Simulation summary

crystal; symmetry; theory; result
CoNi4Ru2Ge4; P3m1; r²SCAN; density of electronic states g(E) within roughly 0.4 eV on either side of the Fermi level 0.784 states/eV per atom
Bi3InS6; R3m; HSE06+D3; volume per atom 25.4 A^3/atom
MnFeB8; P2/m; SCAN+rVV10; volume per atom 7.1 A^3/atom
Pd2AgSn; Pmmm; TPSS; density of electronic states g(E) within roughly 0.4 eV on either side of the Fermi level 0.479 states/eV per atom